DFT results

With mBEEF, we obtain for RbAgBr₂ (rubidium silver bromide) [P4/nmm] a volume of 35.7 Å3/atom.

With HSE06, we obtain for the Ta-Be-Nb compound Ta₂BeNb₃ [R-3m] a volume of 16.8 Å3/atom.

With PET-OMat-S (machine-learned potential), we obtain for RbAg₂AuS₂ (rubidium silver gold sulfide) [C2/m] (biaxial ε∥ = -1.6%, (010) plane) a volume of 30.2 Å3/atom.

Calculations on Pb₃ZnSe₂Te₂ [R3m] with PET-MAD-S 1.6 (machine-learned potential) yield a volume of 30.5 Å3/atom.